First-principles data

Crystal & Symmetry & Case & Functional & Remark & Result \\
\hline
S(O)H₂ + O⁺ dissociation channel of isolated SO₂H₂⁺ & - & - & ωB97M-V//ωB97X-D3(BJ) & not checked against measurements; the ion is at best metastable & dissociation energy D_0 6.41 eV \\
N₂(ads) on NbSi₂(10-12) with Si termination & - & - & rev-vdW-DF2 & - & minimum adsorbate–surface N–Nb distance 2.21 Å; N–N bond length in the adsorbate 1.12 Å \\
theta-Al₂O₃ & C2/m, No. 12 & pair made of a missing O atom and a missing Al atom, charge -2, spin 1/2, on the Al site with 4 O at a mean 1.77 Å and the O site with 3 Al at a mean 1.83 Å, about Cs symmetry, nucleus: O with 4 Al at 1.80 to 2.06 Å, 1.93 Å from the atom with the most spin, mean of 2 alike & r2SCAN on HSE06 geometries & - & nuclear quadrupole coupling constant of ¹⁷O -0.86 MHz; site spin magnetisation (Voronoi-cell integration) 0.042 electrons \\
amorphous indium gallium zinc oxide with an atomic ratio of In:Ga:Zn = 2:1:1 & - & O atom (neighbours Ga at 1.84 Å (which has 4 O), Zn at 2.01 Å (4 O), In at 2.10 Å (5 O); 2.46 Å from the defect) at an O vacancy (charge +2; the missing O was bonded to 2 In and 1 Zn; nearest metals In at 2.2 Å, Zn at 2.4 Å, In at 2.4 Å, In at 3.1 Å and Zn at 3.2 Å) & r2SCAN with a full core hole & such values missed their lab check; a learned potential made the glass & shift in the O K-edge absorption threshold with respect to the same atom without the defect -0.27 eV; shift in the center of gravity of the O K-edge absorption relative to the same atom without the defect -0.20 eV \\
CH3CH adsorbed on N/Ti-terminated TiN(100) & - & - & r2SCAN+rVV10//rev-vdW-DF2 & the same calculation in rev-vdW-DF2 missed its lab check & ΔE_form (ref. CH₄(g) and H₂(g)) 2.53 eV \\
2H-AlN & - & N-on-Al antisite, charge +3, spin 1/2, about Cs symmetry, nucleus: N with 3 N at 1.31 to 1.38 Å, part of the defect, 2.82 Å from the atom with the most spin & DD-PBE0 on HSE06 geometries & - & isotropic ¹⁴N hfcc 1.73 MHz; ¹⁴N anisotropic hyperfine constant b (A∥ = a + 2b) 0.51 MHz; ¹⁴N NQCC -0.46 MHz; site spin magnetisation (Voronoi-cell integration) 0.012 electrons \\
wurtzite CdS & - & O interstitial, with the pure elements as reservoirs & HSE06 & a lower state may be missing; not checked against measurements & defect formation energy at mid-gap 0.37 eV; thermodynamically stable charge state at EF = E_VBM + Eg/2 0.00 e; formation energy at the VBM for charge state +1 -0.27 eV; formation energy at the VBM for charge state 0 0.37 eV \\
the gas-phase reaction BHF2 → BF2 + H & - & - & rev-vdW-DF2//PBE0-D3(BJ) & not checked against measurements & molar enthalpy of reaction at 298 K 443.0 kJ/mol \\
MoO₂Br₂(ads) → MoO₂Br(ads) + Br(ads) on MoSi₂(112) (tetragonal, Si termination, O precoverage 12.1 nm⁻²) & - & 1.24 nm² cell & RPBE//rev-vdW-DF2 & the surface itself rearranges; the layer has a lower arrangement that the search missed; the layer rearranges into a higher form than its reference, and a lower one may exist; may include a further rebuilding of the surface & reverse activation energy relative to the separately adsorbed products 2.36 eV \\
gas-phase dissociative ionization e⁻ + Ir(CO)(PMe3) → Ir(PMe3)⁺ + CO + 2 e⁻ & - & - & B2GP-PLYP-D3(BJ)//ωB97X-D3(BJ) & not checked against measurements & Eth (thermochemical, 0 K) 9.20 eV \\
CH₂CHCH₂/CoSi₂(110) with mixed Co/Si termination & - & - & RPBE//rev-vdW-DF2 & the same calculation in rev-vdW-DF2 missed its lab check & ΔE_form (ref. CH₄(g) and H₂(g)) 3.19 eV \\
gas-phase dissociative ionization e⁻ + AlH(NMe2) → AlH + NMe2⁺ + 2 e⁻ & - & - & B2GP-PLYP-D3(BJ)//ωB97X-D3(BJ) & not checked against measurements; a ground state's spin is unsure; the ion is taken intact, though it has a lower isomer & Eth (thermochemical, 0 K) 11.37 eV \\